DFT results

Within r2SCAN, TiNbZnIn (Pmmm, no. 47) is found to have a reflectance (450 nm) of 48 %, a reflectance (550 nm) of 50 %, a reflectance (633 nm) of 50 % and a reflectance (650 nm) of 51 %.

Within r2SCAN+rVV10, IrPtBi$_{4}$ (P2/m, no. 10) is found to have a reflectance (450 nm) of 61 %, a reflectance (550 nm) of 62 %, a reflectance (633 nm) of 60 % and a reflectance (650 nm) of 61 %.

Within r2SCAN, La$_{3}$NiIr$_{2}$Sn$_{3}$ (P-62m, no. 189) is found to have a reflectance (450 nm) of 49 %, a reflectance (550 nm) of 48 %, a reflectance (633 nm) of 52 % and a reflectance (650 nm) of 53 %.

Within r2SCAN, Ni$_{9}$Si$_{4}$B$_{2}$ (I-42m, no. 121) is found to have a reflectance (450 nm) of 47 %, a reflectance (550 nm) of 49 %, a reflectance (633 nm) of 51 % and a reflectance (650 nm) of 51 %.

Within r2SCAN, Sr3ScTa2O9 (P-3m1) is found to have a reflectance (450 nm) of 8 %, a reflectance (550 nm) of 4 %, a reflectance (633 nm) of 4 % and a reflectance (650 nm) of 3 %.

LaYMo$_{2}$C$_{3}$ (Cm, no. 8) was studied in r2SCAN, where its reflectance (450 nm) equals 41 %, its reflectance (550 nm) equals 42 %, its reflectance (633 nm) equals 42 % and its reflectance (650 nm) equals 43 %.

Zr$_{2}$AuGe$_{2}$ (P4/mbm, no. 127) was studied in r2SCAN, where its reflectance (450 nm) equals 51 %, its reflectance (550 nm) equals 47 %, its reflectance (633 nm) equals 49 % and its reflectance (650 nm) equals 50 %.

Within r2SCAN, Sr3Pd4Ga4 (I-43m) is found to have a reflectance (450 nm) of 50 %, a reflectance (550 nm) of 42 %, a reflectance (633 nm) of 65 % and a reflectance (650 nm) of 67 %.